Computed values

compound  space group  functional  volume [Å³ per atom]
CsTaS₃  P6₃mc, hexagonal  r²SCAN  29